LaSi₂ [I4₁/amd], interstitial Cl (Clᵢ) / r2SCAN (remark: not checked against measurements) / formation energy relative to that of Cl's most stable site (extreme La-rich limit, where a native defect costs no energy): 1.51 eV / formation energy relative to that of Cl's most stable site (extreme Si-rich limit, where a native defect costs no energy): 1.45 eV / formation energy relative to that of Cl's most stable site (chemical potentials midway between their two extremes): 0.93 eV
Ni2Al3 [P-3m1], interstitial Cl / r2SCAN (remark: not checked against measurements; a host atom left its site as it relaxed) / formation energy relative to that of Cl's most stable site (extreme Ni-rich limit, where a native defect costs no energy): 0.13 eV / formation energy relative to that of Cl's most stable site (extreme Al-rich limit, where a native defect costs no energy): 1.11 eV / formation energy relative to that of Cl's most stable site (chemical potentials midway between their two extremes): 0.62 eV
tetragonal Ru2Al3 [No. 139], Cl incorporated on the Al sublattice, Al site with multiplicity 2 and Wyckoff letter a / r2SCAN (remark: not checked against measurements) / formation energy relative to that of Cl's most stable site (extreme Ru-rich limit, where a native defect costs no energy): 1.78 eV / formation energy relative to that of Cl's most stable site (extreme Al-rich limit, where a native defect costs no energy): 2.12 eV / formation energy relative to that of Cl's most stable site (chemical potentials midway between their two extremes): 1.78 eV
Os₂Al₃ [I4/mmm], Cl substituting for Os in an off-center position / r2SCAN (remark: not checked against measurements) / formation energy relative to that of Cl's most stable site (extreme Os-rich limit, where a native defect costs no energy): 1.69 eV / formation energy relative to that of Cl's most stable site (extreme Al-rich limit, where a native defect costs no energy): 0.00 eV / formation energy relative to that of Cl's most stable site (chemical potentials midway between their two extremes): 0.37 eV
tetragonal Al-Zr compound Al3Zr [I4/mmm], Cl on the Al site, Al on 4c sites, Al3Zr prototype (D0_23) / PBEsol (remark: not checked against measurements) / formation energy relative to that of Cl's most stable site (extreme Al-rich limit, where a native defect costs no energy): 2.28 eV / formation energy relative to that of Cl's most stable site (extreme Zr-rich limit, where a native defect costs no energy): 0.22 eV / formation energy relative to that of Cl's most stable site (chemical potentials midway between their two extremes): 0.55 eV
RhSi [Pnma], interstitial Cl (Clᵢ) / RPBE (remark: not checked against measurements; a host atom left its site as it relaxed; may not be converged with the cell's size; may depend on the cell's size) / formation energy relative to that of Cl's most stable site (extreme Rh-rich limit, where a native defect costs no energy): 4.21 eV / formation energy relative to that of Cl's most stable site (extreme Si-rich limit, where a native defect costs no energy): 3.06 eV / formation energy relative to that of Cl's most stable site (chemical potentials midway between their two extremes): 2.80 eV
LiAl3 [Pm-3m], chlorine dopant on an aluminum site / RPBE (remark: not checked against measurements; may not be converged with the cell's size) / formation energy relative to that of Cl's most stable site (extreme Al-rich limit, where a native defect costs no energy): 0.00 eV / formation energy relative to that of Cl's most stable site (extreme Li-rich limit, where a native defect costs no energy): 0.00 eV / formation energy relative to that of Cl's most stable site (chemical potentials midway between their two extremes): 0.00 eV
HfSi [Pnma], interstitial Cl (Clᵢ) / PBEsol (remark: not checked against measurements) / formation energy relative to that of Cl's most stable site (extreme Hf-rich limit, where a native defect costs no energy): 5.00 eV / formation energy relative to that of Cl's most stable site (extreme Si-rich limit, where a native defect costs no energy): 2.68 eV / formation energy relative to that of Cl's most stable site (chemical potentials midway between their two extremes): 3.11 eV
orthorhombic Rh2Si [No. 62], Cl incorporated on the Rh sublattice, 4c rhodium site, first neighbor a silicon atom 2.47 Å away / r2SCAN (remark: not checked against measurements) / formation energy relative to that of Cl's most stable site (extreme Rh-rich limit, where a native defect costs no energy): 2.32 eV / formation energy relative to that of Cl's most stable site (extreme Si-rich limit, where a native defect costs no energy): 0.00 eV / formation energy relative to that of Cl's most stable site (chemical potentials midway between their two extremes): 0.22 eV
CuAl [C2/m], Cl substituting for Al in an off-center position, the 4i Al site whose nearest neighbor is Cu at 2.50 Å, cell with β = 125° / PBEsol (remark: not checked against measurements) / formation energy relative to that of Cl's most stable site (extreme Cu-rich limit, where a native defect costs no energy): 0.11 eV / formation energy relative to that of Cl's most stable site (extreme Al-rich limit, where a native defect costs no energy): 0.87 eV / formation energy relative to that of Cl's most stable site (chemical potentials midway between their two extremes): 0.40 eV
cubic nickel monoaluminide [Pm-3m, #221], chlorine-for-aluminum substitution / RPBE (remark: not checked against measurements) / formation energy relative to that of Cl's most stable site (extreme Ni-rich limit, where a native defect costs no energy): 0.00 eV / formation energy relative to that of Cl's most stable site (extreme Al-rich limit, where a native defect costs no energy): 1.16 eV / formation energy relative to that of Cl's most stable site (chemical potentials midway between their two extremes): 0.25 eV
TiSi2 [Cmcm], Cl on Si's site, the 4c Si site whose nearest neighbor is Si at 2.51 Å / r2SCAN (remark: not checked against measurements) / formation energy relative to that of Cl's most stable site (extreme Ti-rich limit, where a native defect costs no energy): 0.05 eV / formation energy relative to that of Cl's most stable site (extreme Si-rich limit, where a native defect costs no energy): 0.05 eV / formation energy relative to that of Cl's most stable site (chemical potentials midway between their two extremes): 0.05 eV